Calculated properties

Within DFT-PBEsol, Co4B3 (C2/c) is found to have a magnetic moment per atom of 0.1 Bohr magnetons per atom.